DFT results

The (211) surface of Zr4PtGa (space group I422) was studied in r2SCAN meta-GGA (remark: on the ZrPt side of (211), next to Zr), where its r²SCAN co-adsorption energy of adjacent H2S fragments equals -3.63 eV.

the (101) CaPdBi surface (space group Pnma) was studied in r2SCAN meta-GGA (remark: on (101), S next to Ca and Pd, H to Pd), where its r²SCAN co-adsorption energy of adjacent H2S fragments equals -1.59 eV.

Within r2SCAN meta-GGA, the (103) Sr2Pt3CuSi4 surface (space group P-4m2) (remark: on the CuSi side of (103), S next to Pt and Sr, H to Si) is found to have a r²SCAN co-adsorption energy of adjacent H2S fragments of -1.51 eV.

Within r2SCAN meta-GGA, the (011) orthorhombic platinum monosilicide surface (space group Pnma) (remark: on (011), next to Si) is found to have a r²SCAN co-adsorption energy of adjacent H2S fragments of -2.13 eV.

Within r2SCAN meta-GGA, the (121) Sc2Pt3Si5 surface (space group Ibam) (remark: on (121), S next to Sc, H to Pt) is found to have a r²SCAN co-adsorption energy of adjacent H2S fragments of -1.79 eV.

Within r2SCAN meta-GGA, the (01-18) MnNi4Zn3 surface (space group R-3m) (remark: on (01−18), next to Mn and Ni) is found to have a r²SCAN co-adsorption energy of adjacent H2S fragments of -2.58 eV.